Calculated properties

CuBSeS (Pna2_1)
functional: DFT (r2SCAN)
E_form: -0.3 eV per atom

Ba2BiInO6 (R-3)
functional: hybrid DFT (HSE06)
atomic volume: 15 Å3/atom